Calculated properties

* Fe2PtGa3 [P4/mmm]: SevenNet-0 (machine-learned potential) bulk modulus K 113 GPa
* MgO6Sb2 [P-31m, No. 162]: DFT (PBEsol) m_e* 0.29 m0